First-principles data

trigonal InO4P (P3121) by HSE06@PBE => computed smallest direct gap 5.106 eV
orthorhombic Ge2Si (Imm2) by GFN1-xTB (tight binding) => bulk modulus 74 GPa
Bi3S6Sb, freestanding sheet by LAK (remark: doubtful) => electron affinity 4.95 eV
tetragonal Cd4GeO8Si (I-4) by GGA-PBEsol => formation energy -1.62 eV per atom